| Formula | System | Method | Remark | Result |
|---|---|---|---|---|
| clean tungsten (110) surface | reaction [C6H6N]* + Hf(MeCp)2Me2 → Me* + [C6H6N]Hf(MeCp)2Me* (Hf(MeCp)2Me2 = dimethylbis(methylcyclopentadienyl)hafnium) at a full inhibitor layer of aniline (bound by aniline → C6H6N* + ½ H2; 2.7 per nm²), lateral cell area 1.48 nm², under 10 Pa of gas | transition-state theory on optB88-vdW//r²SCAN+rVV10 | not checked against measurements; with estimated vibrations | Arrhenius activation energy Ea with the adsorbed state as initial state, T = 250 °C 0.91 eV; decadic logarithm of the rate coefficient in s⁻¹ for reaction out of the adsorbed state at 250 °C 2.6; common logarithm of the rate coefficient for the reverse process (per second) at 250 °C 1.9; log10 of the forward rate per site in s⁻¹ at 250 °C, ignoring the reverse reaction -2.9 |
| amorphous HfO2 film surface with an areal OH density of 6.7/nm² | reaction Hf(NMe2)4 → HfC8H24N4(H)* (in which the surface's O-H bond parts, with what it took from the surface in brackets; Hf(NMe2)4 = tetrakis(dimethylamido)hafnium) at a full inhibitor layer of FC6H4NH2 (bound by FC6H4NH2 + OH* → C6H5NF* + H2O; 3.3 per nm²), A = 1.19 nm² per cell | HSE06-D3(BJ)//r²SCAN+rVV10 | not checked against measurements; one patch of a glass that a learned potential made | apparent activation energy relative to the separated reactants -0.36 eV; energy barrier with respect to the adsorbed state 0.50 eV; reaction energy from the separated reactants to the adsorbed products -0.71 eV |
| amorphous SiO2 film surface with an areal OH density of 4.1/nm² | reaction O-H* + Cu(hfac)2 → O-Cu(hfac)* + Hhfac (Cu(hfac)2 = bis(hexafluoroacetylacetonato)copper), lateral cell area 2.90 nm², under 10 Pa of gas | transition-state theory on ωB97M-V//r²SCAN+rVV10 | r2SCAN+rVV10 missed its lab check on sticking probabilities; one patch of a glass that a learned potential made; the slab has a lower form | Arrhenius activation energy Ea with the adsorbed state as initial state, T = 250 °C 0.93 eV; decadic logarithm of the rate coefficient in s⁻¹ for reaction out of the adsorbed state at 250 °C 2.9; common logarithm of the rate coefficient for the reverse process (per second) at 250 °C 12.7; log10 of the reactive sticking coefficient at 250 °C -2.9 |
| clean copper (111) surface | HfI4 adsorbed on a full inhibitor layer of butylphosphonic acid (bound by BuPO3H2 → PC4H10O3* + ½ H2; 5.4 per nm²), less one molecule per cell,, A = 1.48 nm² per cell | rev-vdW-DF2//r²SCAN+rVV10 | not checked against measurements; the reference layer relaxed to a lower form | energy of molecular adsorption, with negative values meaning bound -0.35 eV |
| bare Ru(0001) | reaction [C4H9S]* + Ru(acac)3 → acac* + [C4H9S]Ru(acac)2 (Ru(acac)3 = tris(acetylacetonato)ruthenium) at a full inhibitor layer of butanethiol (bound by BuSH → C4H9S* + ½ H2; 5.7 per nm²), less one molecule per cell,, 1.57 nm² cell, gas at 10 Pa | transition-state theory on optB88-vdW//r²SCAN+rVV10 | not checked against measurements; a structure isn't fully relaxed; a surface atom is drawn up, over an unknown barrier; from a constrained structure, not a true saddle; the final products' energy is unknown; with estimated vibrations | log10(r_net / s⁻¹) per site at 150 °C, competing reactions neglected -65.1; log10(r_net / s⁻¹) per site at 250 °C, competing reactions neglected -54.0; log10(r_net / s⁻¹) per site at 350 °C, competing reactions neglected -46.5 |
| pristine TiN(100) | reaction Ru(cymene)(chd) → Ru(cymene)* + chd* (Ru(cymene)(chd) = (1,3-cyclohexadiene)(p-cymene)ruthenium) at a full inhibitor layer of aniline (bound by aniline → C6H6N* + ½ H2; 4.5 per nm²), less one molecule per cell,, lateral cell area 1.78 nm², under 10 Pa of gas | transition-state theory on optB88-vdW//r²SCAN+rVV10 | not checked against measurements; a structure isn't fully relaxed; from a constrained structure, not a true saddle; its electronic state is in doubt; the inhibitors move aside, over an unknown barrier; with estimated vibrations | decadic logarithm of the rate coefficient in s⁻¹ for reaction out of the adsorbed state at 250 °C -41.4 |